According to PBEsol on HSE06 geometries, a substitutional Li impurity at the Ga site next to interstitial Be (Li_Ga–Be_i) in hexagonal gallium mononitride (charge +1, spin 1/2, about Cs symmetry, nucleus: Ga with 4 N at 1.94 to 1.95 Å, 3.49 Å from the atom with the most spin) (remark: the isotropic part lacks core polarization) has a ⁶⁹Ga isotropic hyperfine coupling of -15.9 MHz and a ⁶⁹Ga anisotropic hyperfine parameter b (A∥ = a + 2b) of 0.68 MHz.